First-principles data

With transition-state theory on optB88-vdW//r²SCAN+rVV10, we obtain for the reaction [C5H7O2]* + MoCp2H2 → H* + [C5H7O2]MoH(C5H5)2* (MoCp2H2 = bis(cyclopentadienyl)dihydridomolybdenum) at a full inhibitor layer of acetylacetone (enol) (bound by Hacac → C5H7O2* + ½ H2; 2.7 per nm²) on bare W(110) (1.48 nm² cell, gas at 10 Pa) (remark: not checked against measurements; from a constrained structure, not a true saddle; the final products' energy is unknown; with estimated vibrations) a log10 of the net rate per site in s⁻¹ at 150 °C, ignoring competing reactions of -57.6, a log10 of the net rate per site in s⁻¹ at 250 °C, ignoring competing reactions of -46.8 and a log10 of the net rate per site in s⁻¹ at 350 °C, ignoring competing reactions of -39.4.
With r²SCAN+rVV10, we obtain for the reaction Ru(EtCp)2 → C14H17Ru* + H* (by C-H scission; Ru(EtCp)2 = bis(ethylcyclopentadienyl)ruthenium) at a full inhibitor layer of imidazole (bound by imidazole → C3H3N2* + ½ H2; 6.1 per nm²), less one molecule per cell, on bare Cu(111) (1.48 nm² cell) a Bader partial charge on the reacting Cu atom in the transition-state structure of 0.15 e, a Bader partial charge on the reacting C atom in the transition-state structure of -0.17 e and a Bader partial charge on the reacting H atom in the transition-state structure of -0.08 e.
With transition-state theory on HSE06-D3(BJ)//r²SCAN+rVV10, we obtain for the reaction O-[C5H10F3Si]* + Ru(EtCp)2 → O-Ru(EtCp)* + [C5H10F3Si]EtCp (Ru(EtCp)2 = bis(ethylcyclopentadienyl)ruthenium) at a full inhibitor layer of (dimethylamino)dimethyl(3,3,3-trifluoropropyl)silane (bound by SiMe2(C2H4CF3)(NMe2) + H* → SiC5H10F3* + C2H7N; 2.1 per nm²) on amorphous SiO2 with 4.1 OH per 100 Å² of surface (surface cell area 1.45 nm², p = 10 Pa) (remark: not checked against measurements; a higher saddle may lie on the way; one patch of a glass that a learned potential made; the slab has a lower form; with estimated vibrations) a log10 of the rate constant from the adsorbed state in s⁻¹ at 250 °C of -24.3.
With r²SCAN+rVV10, we obtain for the reaction Ru(tmm)(CO)3 → Ru(tmm)(CO)2* + CO* (Ru(tmm)(CO)3 = tricarbonyl(trimethylenemethane)ruthenium) on bare WC(0001) with an outermost W layer (surface cell area 0.88 nm²) a Bader partial charge on the reacting W atom in the transition-state structure of 1.09 e, a Bader partial charge on the reacting Ru atom in the transition-state structure of 0.32 e and a Bader partial charge on the reacting C atom in the transition-state structure of 0.43 e.
With rev-vdW-DF2//r²SCAN+rVV10, we obtain for the reaction N-H* + MoCl5 → N-MoCl4* + HCl on monoclinic HfO2(001) after amination to coverages of 3.8 nm⁻² bridging NH2 and 3.8 nm⁻² bridging OH (surface cell area 1.06 nm²) (remark: r2SCAN+rVV10 missed its lab check on barriers; other bonds change too; the adsorbed molecule has a nearly broken bond; the slab has a lower form) an energy barrier with respect to the adsorbed state of 0.91 eV.
Calculations on the reaction Si-H* + HfCp(NMe2)3 → Si-Hf(C5H5)(NMe2)2* + HNMe2 (HfCp(NMe2)3 = (cyclopentadienyl)tris(dimethylamido)hafnium) on Si0.5Ge0.5(100)-(2×1), with one H on each dimer atom (1.22 nm² cell) with rev-vdW-DF2//r²SCAN+rVV10 (remark: r2SCAN+rVV10 missed its lab check on barriers; one random arrangement of the alloy) yield an energy barrier with respect to the adsorbed state of 0.55 eV and a transition-state energy relative to the separated reactants of -0.08 eV.
With r²SCAN+rVV10, we obtain for the reaction MoO2(acac)2 → MoO(acac)2* + O* (MoO2(acac)2 = bis(acetylacetonato)dioxomolybdenum) on bare Ru(0001) (1.57 nm² cell) (remark: an unconfirmed saddle) a Bader partial charge on the reacting Ru atom in the transition-state structure of 0.18 e, a Bader partial charge on the reacting Mo atom in the transition-state structure of 1.93 e and a Bader partial charge on the reacting O atom in the transition-state structure of -0.95 e.
Calculations on H2O adsorbed on a full inhibitor layer of acetylacetone (enol) (bound by Hacac → C5H7O2* + ½ H2; 2.7 per nm²) on clean (0001) surface of cobalt (surface cell area 1.47 nm²) with r²SCAN+rVV10 yield a shortest distance from the molecule's H to the surface's O of 2.04 Å and a net Bader charge of the adsorbed molecule of -0.01 e.
Calculations on the reaction Si-H* + HfCp(NMe2)3 → Si-Hf(C5H5)(NMe2)2* + HNMe2 (HfCp(NMe2)3 = (cyclopentadienyl)tris(dimethylamido)hafnium) on Si(110) surface with each topmost Si atom capped by one hydrogen atom (surface cell area 1.25 nm²) with rev-vdW-DF2//r²SCAN+rVV10 (remark: r2SCAN+rVV10 missed its lab check on barriers; a higher saddle may lie on the way) yield an energy barrier with respect to the adsorbed state of 0.65 eV and a transition-state energy relative to the separated reactants of 0.06 eV.
With transition-state theory on optB88-vdW//r²SCAN+rVV10, we obtain for the reaction Ru(tmm)(CO)3 → Ru(tmm)(CO)2* + CO* (Ru(tmm)(CO)3 = tricarbonyl(trimethylenemethane)ruthenium) at a full inhibitor layer of benzoic acid (bound by PhCOOH → C7H5O2* + ½ H2; 5.6 per nm²), less one molecule per cell, on pristine (100) surface of TiN (surface cell area 1.78 nm², p = 10 Pa) (remark: not checked against measurements; from a constrained structure, not a true saddle; other bonds change too; with estimated vibrations) an Ea(from adsorbed state, 250 °C) in the Arrhenius rate law of 4.26 eV, a log10 of the rate constant from the adsorbed state in s⁻¹ at 250 °C of -29.7 and a log10 of the reactive uptake coefficient at 250 °C of -43.4.
Calculations on the reaction Ru(EtCp)* + H2 → RuH(EtCp)* + H* (with that H on an atom that held the fragment) on β-Si3N4(0001) with 6.0 OH and 6.0 NH per nm², carrying the product of O-H* + Ru(EtCp)(NC4H4) → O-Ru(EtCp)* + pyrrole (1.50 nm² cell, gas at 10 Pa) with transition-state theory on r²SCAN+rVV10 (remark: not checked against measurements; the slab has a lower form) yield an Ea(from adsorbed state, 250 °C) in the Arrhenius rate law of 0.99 eV, a base-10 logarithm of the Arrhenius A factor for reaction from the adsorbed precursor state in s⁻¹ at 250 °C of 12.9, a log10 of the rate constant from the adsorbed state in s⁻¹ at 250 °C of 3.4, a common logarithm of the rate coefficient for the reverse process (per second) at 250 °C of 8.8 and a log10 of the one-way (forward) rate per site in s⁻¹ at 250 °C, with no reverse reaction of -1.6.
Calculations on the reaction O-H* + Ru(tmm)(CO)3 → O-Ru(CO)3(tmm·H)* (Ru(tmm)(CO)3 = tricarbonyl(trimethylenemethane)ruthenium) on hydroxylated rutile SnO2(110) carrying 4.7 terminal OH per nm² and 4.7 bridging OH per nm² (surface cell area 1.29 nm², p = 10 Pa) with transition-state theory on optB88-vdW//r²SCAN+rVV10 (remark: r2SCAN+rVV10 missed its lab check on sticking probabilities; a lower path may exist; other bonds change too; sensitive to the slab's thickness; the product can fall back, so it assumes a further step that takes 1 s) yield a log10 of the net rate per site in s⁻¹ at 150 °C, ignoring competing reactions of -9.7, a log10 of the net rate per site in s⁻¹ at 250 °C, ignoring competing reactions of -10.5, a log10 of the net rate per site in s⁻¹ at 350 °C, ignoring competing reactions of -11.0 and a log10 of the net rate per site in s⁻¹ at 450 °C, ignoring competing reactions of -11.4.